{"compound": "RuAl", "space_group": "Pm-3m, cubic", "system": "[010]-oriented step edge on the aluminum-terminated (100) face, unreconstructed single-layer step, vicinal (401) surface, terrace width 11.9 Å, most stable edge termination in PBEsol at mid-range chemical potentials, lowest-coordinated atom 6-fold Al, excess of 0.5 Al atoms per period relative to bulk plus terraces", "method": "PBEsol", "remark": "such dipoles came out smaller than the few measured ones", "step dipole moment per period (positive if it lowers the work function) [D]": -0.450}
{"compound": "amorphous Si2N2O network", "system": "reaction Si-N + HBr → Si-Br + H-N of one molecule with one Si-N bond, at one 1.87 Å bond picked for a low product, with the attacked Si bonded to 1 O and 3 N, and the leaving N to 3 Si at angles of 89° and 153° to the bond, with the molecule beside it, before it reacts", "method": "r2SCAN+rVV10", "remark": "a learned potential made the glass", "distance from the attacked Si to the leaving N [Å]": 1.88, "distance from the attacked Si to the molecule's Br [Å]": 3.73, "distance from the molecule's Br to the transferred H [Å]": 1.43, "distance from the leaving N to the transferred H [Å]": 3.64}
{"compound": "(110) surface of molybdenum with a 2×1 superstructure of oxygen in threefold hollows at half-monolayer coverage", "system": "N atom (in C9H17N2Zr; bonded to 2 C and Zr, and to Mo of the surface) of reacted ZrCp(NMe2)3 (split into C9H17N2Zr (on Mo and O) and C2H6N (on Mo)), adsorbate coverage of 0.89 per nm²", "method": "RPBE ΔSCF on r2SCAN+rVV10 geometries", "remark": "not checked against measurements; other products may be lower", "core-level N 1s binding-energy shift (relative to N bonded to 2 C and Zr in gaseous ZrCp(NMe2)3, after adding the adsorbate-free surface's work function) [eV]": 0.63}
{"compound": "isolated neutral V–Rb diatomic system", "system": "lowest-energy state found, with respect to the isolated atoms", "method": "scalar-relativistic CCSD(T)", "remark": "not checked against measurements", "interaction energy (0.35 Å apart) [eV]": 4076.7, "interaction energy (0.4 Å apart) [eV]": 2784.9, "interaction energy (0.45 Å apart) [eV]": 1968.5, "interaction energy (0.5 Å apart) [eV]": 1440.8, "interaction energy (0.6 Å apart) [eV]": 834.1, "interaction energy (0.7 Å apart) [eV]": 508.8}
{"compound": "oxidative attack of aqueous HO2⁻ on the Si–Ge bond of the Si(GeH3)2F–GeH3 cluster model of SiGe", "system": "with 3 extra water molecules treated explicitly, 1 mol L⁻¹ etchant, oxidation via a multistep mechanism", "method": "PBE0-D3(BJ)/SMD//B3LYP-D4", "remark": "this method missed its lab check", "Gibbs energy of the reactant complex relative to the separated reactants (25 °C) [kJ/mol]": 22.8, "Gibbs energy of the intermediate relative to the separated reactants (adduct, 25 °C) [kJ/mol]": -18.7, "Gibbs energy of the second transition state relative to the separated reactants (Ge-O forms, Si-Ge breaks, O-O breaks and H transfer, 25 °C) [kJ/mol]": -6.0, "Gibbs energy of the product complex relative to the separated reactants (25 °C) [kJ/mol]": -435.0}
{"compound": "low-density a-InGaZnO4 (ρ = 5.24 g/cm³)", "system": "O atom (bonded to 1 In, 1 Ga and 2 Zn; 3.44 Å from the defect) at interstitial H (charge -1; as H on metal; nearest metals In at 1.8 Å, Zn at 2.7 Å, Zn at 2.7 Å, Ga at 2.9 Å and Ga at 3.3 Å)", "method": "LAK on r2SCAN geometries", "remark": "such values missed their lab check; a learned potential made the glass; usually not the lowest form at this charge", "quadrupole coupling C_Q of ¹⁷O [MHz]": -2.49}
{"compound": "the aqueous cleavage of the Si-C bond of Si(OSiH3)3-CH3 (a cluster model of a low-k organosilicate) by water (helped by NH3)", "system": "3 further explicit waters, etchant at 1 mol/L, associative path", "method": "r2SCAN-D4/SMD//B3LYP-D4", "remark": "this method missed its lab check", "Gibbs energy barrier at 25 °C (largest rise from the reactants or any minimum reached first) [kJ/mol]": 157.1, "log10 of the Eyring rate per bond in s⁻¹ (25 °C, 1 mol/L of etchant)": -14.7}
{"compound": "CoSi2", "space_group": "Fm-3m, cubic", "system": "point defect In_Co", "method": "RPBE", "remark": "not checked against measurements", "formation energy relative to that of In's most stable site (extreme Co-rich limit, where a native defect costs no energy) [eV]": 1.57, "formation energy relative to that of In's most stable site (extreme Si-rich limit, where a native defect costs no energy) [eV]": 0.21, "formation energy relative to that of In's most stable site (chemical potentials midway between their two extremes) [eV]": 0.89}
{"compound": "clean tungsten (110) surface", "system": "reaction WCl5 → WCl4* + Cl* at a full inhibitor layer of acetic acid (bound by AcOH → C2H3O2* + ½ H2; 7.4 per nm²), less one molecule per cell,, supercell area of 1.48 nm²", "method": "r2SCAN+rVV10", "remark": "not checked against measurements; the inhibitors move aside, over an unknown barrier", "transition-state energy (relative to the separated reactants) [eV]": 0.36, "reaction energy (from the separated reactants to the adsorbed products) [eV]": -0.63}
{"compound": "H2F3⁻-induced Si–O bond scission in Si(CH3)(OH)2–OSiH3 (low-k OSG cluster model) in aqueous solution", "system": "microsolvated by 3 extra waters, 1 mol/L etchant, associative route", "method": "r2SCAN-D4/SMD//B3LYP-D4", "remark": "this method missed its lab check", "Gibbs energy of the reactant complex relative to the separated reactants (25 °C) [kJ/mol]": -1.0, "Gibbs energy of the first transition state relative to the separated reactants (Si-F forms and H transfer, 25 °C) [kJ/mol]": 50.6, "Gibbs energy of the first intermediate relative to the separated reactants (adduct, 25 °C) [kJ/mol]": 26.2, "Gibbs energy of the second transition state relative to the separated reactants (H transfer, 25 °C) [kJ/mol]": 40.3, "Gibbs energy of the second intermediate relative to the separated reactants (adduct, 25 °C) [kJ/mol]": 40.5, "Gibbs energy of the third transition state relative to the separated reactants (Si-O breaks and 2 H transfers, 25 °C) [kJ/mol]": 40.9}
{"compound": "SiO2(101) (α-cristobalite, single SiOH: 4.9 nm⁻²)", "system": "Hf atom (in C9H21HfO3; bonded to 3 O, and to 2 O of the surface) of the adsorbed product of the step O-H* + Hf(OiPr)4 → O-Hf(OiPr)3* + iPrOH, adsorbate coverage of 0.61 per nm²", "method": "HSE06 ΔSCF on r2SCAN+rVV10 geometries", "remark": "its lab check passed, but had no case like this; its calibration, in a metal, may not carry over; the product may have lower forms; less sure for a transition metal in a compound", "core-level Hf 4f7/2 binding energy (from the vacuum level of the adsorbate-free surface, calibrated to one measured line) [eV]": 21.96}
{"compound": "the gas-phase reaction GaH3(NH3) → GaH3 + NH3", "method": "PBE0-D3(BJ)", "remark": "this method missed its lab check", "bond dissociation enthalpy at 298 K [kJ/mol]": 85.6, "reaction entropy at 298 K and 1 bar [J/(mol K)]": 127}
{"compound": "gas-phase dissociative electron attachment e⁻ + Hf(OMe)4(NCMe) → Hf(OMe)3(NCMe)⁻ + OCH3", "system": "NCMe: acetonitrile", "method": "PBE0-D3(BJ)//ωB97X-D3(BJ)", "remark": "not checked against measurements", "thermochemical threshold energy at 0 K [eV]": 3.46}
{"compound": "tausonite (SrTiO3)", "system": "point defect Fe_Sr", "method": "r2SCAN with HSE06 band edges", "remark": "less sure for a partly filled d or f shell; the host's gap is unsure; this method missed its lab check", "transition level above valence band (+2/+1) [eV]": 1.23, "transition level below conduction band (+2/+1) [eV]": 2.11, "transition level above valence band (+1/0) [eV]": 2.27, "transition level below conduction band (+1/0) [eV]": 1.07, "transition level above valence band (0/-1) [eV]": 3.16, "transition level below conduction band (0/-1) [eV]": 0.17, "observed": "SrTiO3 (phase not stated): defect level above the valence band = 0.6 eV (for Fe, 973 K, acceptor, approximate)"}
{"compound": "amorphous InGaSnO with metal composition In:Ga:Sn = 1:1:1 in atomic ratio", "method": "HISS", "remark": "a learned potential made the glass; not checked against measurements; larger cells give narrower gaps", "calculated gap with tail states [eV]": 3.46}
{"compound": "gas-phase dissociative electron attachment e⁻ + Ti(OtBu)2 → Ti(OtBu) + OtBu⁻", "method": "B2GP-PLYP-D3(BJ)//ωB97X-D3(BJ)", "remark": "not checked against measurements; a ground state's spin is unsure; spin-contaminated", "thermochemical threshold energy at 0 K [eV]": 3.46}
{"compound": "CH3OH* → CH3O* + H* on the Si-terminated TaSi2(10-12) surface", "method": "harmonic transition-state theory on rev-vdW-DF2", "remark": "this method missed its lab check on barriers; the surface itself rearranges", "log10 of the forward rate constant in s⁻¹ (200 °C)": 9.8, "log10 of the forward rate constant in s⁻¹ (300 °C)": 10.4, "log10 of the forward rate constant in s⁻¹ (400 °C)": 10.8, "log10 of the backward rate constant in s⁻¹ (300 °C, per site at unit coverages)": -0.1, "log10 of the reaction probability per collision from the gas (300 °C)": -1.3}
{"compound": "gaseous ZrF2Cl⁺", "system": "singlet, cation of: chlorodifluorozirconium", "method": "ωB97X-D3(BJ)", "Hirshfeld charge on the Zr atom [e]": 1.36, "Hirshfeld charge on each F atom [e]": -0.17, "Hirshfeld charge on the Cl atom [e]": -0.01}
{"compound": "In-Zn-O in the amorphous phase (In:Zn at. ratio 2:1)", "system": "O atom (of a hydroxyl; neighbours In at 2.18 Å (which has 5 O), In at 2.30 Å (6 O), In at 2.63 Å (6 O); H at 0.978 Å; 0.98 Å from the defect) at interstitial H (charge +1; as a hydroxyl; nearest metals Zn at 2.7 Å, In at 2.7 Å, In at 2.9 Å, Zn at 3.0 Å and In at 3.2 Å)", "method": "r2SCAN", "remark": "not checked against measurements; a learned potential made the glass; without the cell's charged background, about 0.2 eV higher per unit of positive charge; with the core hole its sign may differ", "initial-state O 1s binding-energy shift (relative to its element's mean in the defect-free film) [eV]": 0.69, "initial-state O 1s binding-energy shift (relative to the same atom without the defect) [eV]": 0.93}
{"compound": "one Na atom on unsupported monolayer h-BN with one missing N atom", "method": "r2SCAN+rVV10", "remark": "not checked against measurements", "barrier to pass through the sheet from where it lands (from above) [eV]": 4.65, "barrier to pass through the sheet from where it lands (from below) [eV]": 4.65}
{"compound": "substitutional rhenium on the tungsten sublattice of an unsupported 2H-WSe2 monolayer at 4% tensile biaxial strain", "method": "r2SCAN+rVV10 + spin-orbit coupling", "remark": "depends on the cell's size; such values missed their lab check", "transition level above valence band (+1/0) [eV]": 0.47, "transition level below conduction band (+1/0) [eV]": 0.50, "transition level relative to the vacuum level (+1/0) [eV]": -4.79, "transition level above valence band (0/-1) [eV]": 1.18, "transition level below conduction band (0/-1) [eV]": -0.21, "transition level relative to the vacuum level (0/-1) [eV]": -4.08}
{"compound": "B at the Rh(111)/N-terminated wurtzite AlN(000-1) coincidence interface", "system": "Γ = 1/0.75 atoms/nm², 4:3 interface supercell, twisted by 30°, AlN lattice strained -0.1% and -0.1%", "method": "r2SCAN", "remark": "not checked against measurements; an idealized interface, with no sites tried inside the AlN", "free-surface segregation energy from an interstitial site in bulk Rh (negative if bound) (solute on the Rh fracture surface) [eV]": -0.33}
{"compound": "In-Ga-Zn oxide (amorphous, 2:1:1 metal atomic ratio)", "system": "O atom (bonded to 1 In, 2 Ga and 1 Zn; to 1 In, 1 Ga and 1 Zn without the defect; 1.74 Å from the defect) at an O vacancy holding one H (charge +1; as H on metal; the missing O was bonded to 1 In, 1 Ga and 2 Zn; nearest metals In at 1.9 Å, Zn at 2.0 Å, Zn at 2.1 Å, Ga at 2.2 Å and Ga at 3.6 Å)", "method": "LAK on r2SCAN geometries", "remark": "such values missed their lab check; a learned potential made the glass", "quadrupole coupling C_Q of ¹⁷O [MHz]": -1.75}
{"compound": "4H-SiC", "system": "V_Si-F_C complex, 4H polytype, charge 0, spin 1/2, on the hexagonal site of C and the quasi-cubic site of Si, about C1 symmetry, nucleus: F with 2 Si at 1.89 to 1.94 Å, part of the defect, 3.48 Å from the atom with the most spin", "method": "DD-PBE0 on HSE06 geometries", "isotropic ¹⁹F hyperfine coupling a [MHz]": -8.81, "axial ¹⁹F hyperfine coupling b (A∥ = a + 2b) [MHz]": 1.28, "net spin on the atom (in its Voronoi cell) [electrons]": 0.002}